{"formula": "BaMgSnAs2", "sg": "#36", "case": "(1 0 0) slab, 6.8 Å film", "xc": "r2SCAN", "work function [eV]": 3.46}
{"formula": "PdCu2Au2", "sg": "#12", "xc": "r2SCAN", "density [g/cm³]": 14.14, "mean distance to the nearest neighbour [Å]": 2.660, "lattice constant a [Å]": 8.485, "lattice constant b [Å]": 3.947, "lattice constant c [Å]": 5.921, "β of the conventional cell [°]": 132.0}
{"formula": "CaSc2Pt3", "sg": "P4/mmm", "xc": "BEEF-vdW", "density of states within about 0.4 eV of the Fermi level [states/eV per atom]": 0.535}
{"formula": "AlSCl", "sg": "#156", "lab value": "AlSCl (orthorhombic): density 1.87 g/cm³", "xc": "HSE06+D3", "lattice constant a [Å]": 3.624, "lattice constant c [Å]": 6.315, "density [g/cm³]": 2.184, "mean distance to the nearest neighbour [Å]": 2.150, "mean distance from S to its 3 nearest neighbours [Å]": 2.300}
{"formula": "Cs2NbSBr5", "sg": "#107", "case": "Vac_{Br}^× (site 1 of 2), 36-atom cell, from the pure elements", "xc": "r2SCAN+D3(BJ)-ATM", "formation energy [eV]": 1.75}
{"formula": "ZnCd5Se3TeS2", "sg": "#6", "xc": "M06-SX", "remark": "doubtful: it includes the strain energy of another functional's geometry", "energy of mixing from ZnCd5Se3Te3 and ZnCd5Se3S3 in the Pm structure [meV/atom]": 10.27}
{"formula": "Sn5Ge6Si5", "sg": "#1", "case": "Al_{Ge} (site 5 of 6), 1 in 12", "xc": "PET-MAD-S 1.6 (machine-learned potential)", "substitution energy [eV]": 0.02}
{"formula": "Zr2Rh2Au", "sg": "#127", "case": "(1 0 0) slab, 3.7 Å film", "xc": "HSE06", "remark": "doubtful: it includes the strain energy of another functional's geometry", "surface energy [J/m2]": 1.88}